compound, case, method, remark, result
Ir(Me-amd)(CO)2* -> Ir(CH3NC(CH3)NCH2)(CO)2* + H* on Ir(111) with 6.2×10¹⁴ CN cm⁻² preadsorbed, "1.61 nm² cell, Me-amd: N,N'-dimethylacetamidinate", rev-vdW-DF2, "this method missed its lab check on clean surfaces' barriers; the layer rearranges into a higher form than its reference, and a lower one may exist; the search may have missed a lower arrangement of the layer; the top lies below the separated reactants or products", barrier height from the adsorbed reactant to the transition state 0.89 eV; reverse Ea relative to isolated adsorbed products -0.06 eV; transition-state energy relative to the gas-phase reactant -2.84 eV
the reaction C2H4* → CH2CH* + H* on Al-terminated NiAl(100), -, RPBE//rev-vdW-DF2, -, barrier height from the adsorbed reactant to the transition state 1.42 eV; transition-state energy relative to the gas-phase reactant 0.17 eV
CH3CH2CH2C* → CH3CH2CHC* + H* on Al/Cu-terminated η2-CuAl(001) (axes b < c < a), -, rev-vdW-DF2, this method missed its lab check, barrier height from the adsorbed reactant to the transition state 1.12 eV
H transfer from adsorbed Si3H8 to the Mo/Si-terminated tetragonal MoSi2(110) surface to give SiH3SiHSiH3* and H*, -, RPBE//rev-vdW-DF2, an adsorbate has partly split; it probably has a faster way to split, barrier height from the adsorbed reactant to the transition state 0.31 eV
conversion of adsorbed CH3CH2OH to adsorbed CH3CHOH plus adsorbed hydrogen on Ru(0001) covered beforehand by 1.3 DMPD per nm², "1.59 nm² cell, dmpd: 2,4-dimethylpentadienyl", r2SCAN+rVV10//rev-vdW-DF2, the same calculation in rev-vdW-DF2 missed its lab check on clean surfaces' barriers, barrier height from the adsorbed reactant to the transition state 0.69 eV; reverse Ea relative to isolated adsorbed products 0.97 eV
the reaction HfHF* → HfF* + H* on Hf/N-terminated HfN(100), -, rev-vdW-DF2, this method missed its lab check, barrier height from the adsorbed reactant to the transition state 1.37 eV
reaction Cu(P(CH3)3)(Cp)* → Cu(Cp)* + P(CH3)3* on Al-terminated θ-CuAl2(001) precovered with 21.9 Cu per nm², simulation cell of 1.83 nm² in the surface plane, RPBE//rev-vdW-DF2, "an adsorbate's ring lies on the surface, and has nearly left its metal; it may split as it lands; the layer has a lower arrangement that the search missed; the layer is metastable", barrier height from the adsorbed reactant to the transition state 0.23 eV
the reaction Si2Cl6* → 2 SiCl3* on Si-terminated CoSi2(111) precovered with 2.7 Me-amd per nm², "1.49 nm² cell, Me-amd: N,N'-dimethylacetamidinate", r2SCAN+rVV10//rev-vdW-DF2, "the same calculation in rev-vdW-DF2 missed its lab check on clean surfaces' barriers; the layer has a lower arrangement that the search missed; the barrier may be too low, as DFT didn't follow the whole path", barrier height from the adsorbed reactant to the transition state 1.24 eV; transition-state energy relative to the gas-phase reactant 0.61 eV
N2H4(ads) → 2 NH2(ads) on Mo(321) with 6.3 preadsorbed Br atoms per nm², simulation cell of 1.11 nm² in the surface plane, optB88-vdW//rev-vdW-DF2, the same calculation in rev-vdW-DF2 missed its lab check on clean surfaces' barriers, "barrier height from the adsorbed reactant to the transition state 0.52 eV; reverse Ea relative to isolated adsorbed products 3.27 eV; change in apparent activation energy relative to the clean surface, both measured from the gas phase 0.71 eV"
elementary step SiCl2F2* → SiCl2F* + F* at the Si/Ti-terminated (0001) surface of Ti5Si3, -, optB88-vdW//rev-vdW-DF2, "the same calculation in rev-vdW-DF2 missed its lab check; the program warned about an electronic state; the barrier may be too low, as DFT didn't follow the whole path; it probably has a faster way to split", barrier height from the adsorbed reactant to the transition state 0.19 eV; transition-state energy relative to the gas-phase reactant -2.00 eV
reaction Ni(dmap)2* → Ni(CH3N(CH3)CH2C(CH3)O)(dmap)* + H* on Ni/Si-terminated NiSi(010) (axes b < a < c), dmap: 1-dimethylamino-2-propoxide, RPBE//rev-vdW-DF2, "a much lower path may exist; may include a sideways shift of the top layer, which this method favours", barrier height from the adsorbed reactant to the transition state 1.32 eV; transition-state energy relative to the gas-phase reactant -0.26 eV
reaction AlH2(EtCp)* → AlH(EtCp)* + H* on Al/Ru-terminated RuAl(110), -, RPBE//rev-vdW-DF2, "an adsorbate's ring lies on the surface, and has nearly left its metal; the top lies below the separated reactants or products", barrier height from the adsorbed reactant to the transition state 0.06 eV
reaction Rh(hfac)(CO)2* → Rh(CF3C(O)CC(CF3)O)(CO)2* + H* on Rh(211) precovered with 10.1 H per nm², "1.78 nm² cell, hfac: hexafluoroacetylacetonate", RPBE//rev-vdW-DF2, "the barrier may be far too high, as the path may not begin at the reactant's lowest pose; the reactant is unbound in this method, so this means little", barrier height from the adsorbed reactant to the transition state 1.03 eV
AlCl3* → AlCl2* + Cl* on Al-terminated Al3Ti(110) with 17.1 Al/nm² preadsorbed, simulation cell of 1.4 nm² in the surface plane, r2SCAN+rVV10//rev-vdW-DF2, the same calculation in rev-vdW-DF2 missed its lab check on clean surfaces' barriers; the surface itself rearranges, barrier height from the adsorbed reactant to the transition state 0.07 eV
reaction Sc(N(CH3)2)3* → Sc(CH3NCH2)(N(CH3)2)2* + H* on Al/Sc-terminated Al3Sc(111) precovered with 10.3 H per nm², simulation cell of 2.03 nm² in the surface plane, rev-vdW-DF2, this method missed its lab check on clean surfaces' barriers; the surface itself rearranges, barrier height from the adsorbed reactant to the transition state 1.09 eV
reaction Ta(NH3)Cp(CO)* → Ta(NH3)(Cp)* + CO* on N-terminated ε-TaN(10-11), -, r2SCAN+rVV10//rev-vdW-DF2, the same calculation in rev-vdW-DF2 missed its lab check, barrier height from the adsorbed reactant to the transition state 0.87 eV